In8Te2Se3S3, neutral Se-on-In antisite defect (site 7 of 8) in a sheet, 32-atom simulation cell by HISS → net μ_spin per cell 1 μB, largest local spin magnetic moment μ_spin 0.350 μB
NaPS3 [P2_1/m, monoclinic], Cl atom occupying a S lattice site (site 1 of 5), 1/24 substitution by EV93 → net μ_spin per cell 1.007 μB, largest local spin magnetic moment μ_spin 0.229 μB
cubic perovskite TlMnCl3 [Pm-3m], neutral Tl vacancy, 30-atom cell by HSE06 (remark: doubtful) → net μ_spin per cell 0.000 μB, largest local spin magnetic moment μ_spin 4.541 μB
AlInAsSb [R3m, rhombohedral], neutral As vacancy (next to 3 Al and 1 In), 32-atom simulation cell by HSE03 (remark: doubtful) → net μ_spin per cell 0.433 μB, largest local spin magnetic moment μ_spin 0.049 μB
SnZn4GeO8 [C2/m, monoclinic], neutral Zn vacancy (6-fold site), 28-atom simulation cell by r2SCAN+D3(BJ)-ATM → net μ_spin per cell 2 μB, largest local spin magnetic moment μ_spin 0.416 μB
tetragonal strontium molybdate, vanadium atom occupying a Sr lattice site, 1/8 substitution by vdW-DF-cx → net μ_spin per cell 3 μB, largest local spin magnetic moment μ_spin 2.638 μB
montebrasite (LiHAlPO5), neutral Al vacancy (site 2 of 2), 36-atom simulation cell by rev-vdW-DF2 → net μ_spin per cell 2.999 μB
2H beta-gallium selenide, Co atom occupying a Se lattice site, 1/16 substitution by rVV10 (remark: doubtful) → net μ_spin per cell 1 μB
Ta2O5 [Pmmn], As substituting for O (site 1 of 3), 10% As by r2SCAN (remark: doubtful: the moment doesn't fit the electron count, so bands are partly filled on this k-mesh) → net μ_spin per cell 0.803 μB, largest local spin magnetic moment μ_spin 0.408 μB
weberite-type CrNiNa2F7, neutral F vacancy (next to 1 Cr and 1 Ni), 44-atom simulation cell by r2SCAN+rVV10 (remark: not the ground state) → net μ_spin per cell 19 μB, largest local spin magnetic moment μ_spin 2.564 μB
LaH2Cl, neutral Cl vacancy in a sheet, 72-atom simulation cell by r2SCAN → net μ_spin per cell 1 μB, largest local spin magnetic moment μ_spin 0.056 μB
Rb2SeCl6 [Fm-3m, cubic], neutral Cl-on-Se antisite defect, 36-atom simulation cell by r2SCAN → net μ_spin per cell 1 μB, largest local spin magnetic moment μ_spin 0.372 μB
PdCaO3 [P6_322, hexagonal], neutral native Ca interstitial, 30-atom simulation cell by r2SCAN → net μ_spin per cell 2 μB, largest local spin magnetic moment μ_spin 0.392 μB
glaserite-type V2YK3O8, Cl atom occupying an O lattice site (2-fold site), 12.5% Cl substitution by r2SCAN → net μ_spin per cell 1 μB, largest local spin magnetic moment μ_spin 0.926 μB
wurtzite ZnS [P63mc], Ta substituting for Zn, 1 in 18 by r2SCAN+rVV10 (remark: doubtful: the moment doesn't fit the electron count, so bands are partly filled on this k-mesh) → net μ_spin per cell 2.751 μB, largest local spin magnetic moment μ_spin 1.325 μB
Ge2S3Se [Cm, monoclinic], As atom occupying a Se lattice site, 1/6 substitution by rVV10 → net μ_spin per cell 1 μB, largest local spin magnetic moment μ_spin 0.415 μB
RbC [Pnma], neutral C vacancy (5-fold site), 32-atom cell by PBEsol → net μ_spin per cell 2 μB
AlGa3N2P2 [Amm2, orthorhombic], Pb atom occupying an Al lattice site, 1/4 substitution by LDA (remark: doubtful) → net μ_spin per cell 0.004 μB, largest local spin magnetic moment μ_spin 0.000 μB
CdCrO6I [P312, trigonal], neutral native Cr interstitial, 27-atom simulation cell by LDA (remark: not the ground state) → net μ_spin per cell 9 μB, largest local spin magnetic moment μ_spin 2.712 μB
YAlO3 [Pnma], Cd substituting for Al, 1 in 8 by TASK → net μ_spin per cell 0.999 μB, largest local spin magnetic moment μ_spin 0.179 μB
Pd5CrTe [P4/mmm, tetragonal], S atom occupying a Te lattice site, 1/4 substitution by HSE06 (remark: not the ground state) → net μ_spin per cell 15.15 μB, largest local spin magnetic moment μ_spin 3.612 μB
magnesium orthosilicate [P-3m1, trigonal], Ga atom occupying a Mg lattice site (site 1 of 2), 1/12 substitution by vdW-DF-cx → net μ_spin per cell 1 μB, largest local spin magnetic moment μ_spin 0.491 μB
lanthanum niobate [I4_1/a, tetragonal], Ru atom occupying a Nb lattice site, 1/8 substitution by r2SCAN+rVV10 → net μ_spin per cell 1 μB, largest local spin magnetic moment μ_spin 0.518 μB
LuMnO3 [Pnma], Pb substituting for Mn, 25% Pb by TASK → net μ_spin per cell 11 μB, largest local spin magnetic moment μ_spin 3.801 μB